| Formula | Space group | System | Method | Result |
|---|---|---|---|---|
| Ga3AsN2 | Cmc2_1, No. 36 | Ga(i)^{0}, 36-atom cell, chemical potentials of the pure elements | r²SCAN | defect formation enthalpy ΔH_f 5.73 eV |
| L11 PtPd | - | (11-20) face, 9.6 Å thin film | GGA-PBEsol | mean nearest-neighbour distance 2.669 angstrom; slab thickness d between the centres of the outermost atoms 8.205 angstrom; min. internuclear distance 2.620 angstrom |
| AuCuIn8 | C222, No. 21 | - | GGA-PBE | volume 24.9 Å3/atom |
| Y3GaAlN5 | Cm, No. 8 | V(Y)^{0} (site 3 of 3), 30-atom cell, chemical potentials of the pure elements | GGA-PBEsol | defect formation enthalpy ΔH_f 7.88 eV |
| HfCo2Si | P4/mmm, No. 123 | (110) face, 7.9 Å thin film | GGA-PBE | density of states N(E) averaged over approximately E_F ± 0.2 eV 0.649 states/eV per atom |
| Ta5As4 | I4/m, No. 87 | (110) face, 20.8 Å thin film | GGA-PBEsol | calculated band gap 0.00 eV |
| FeNiB2 | Amm2, No. 38 | (010) face, 4.3 Å thin film | GGA-PBEsol | mean nearest-neighbour distance 1.925 angstrom; slab thickness d between the centres of the outermost atoms 2.852 angstrom; min. internuclear distance 1.763 angstrom |
| LaPd2Sb2 | P4/nmm | - | LDA | density of states N(E) averaged over approximately E_F ± 0.4 eV 0.414 states/eV per atom |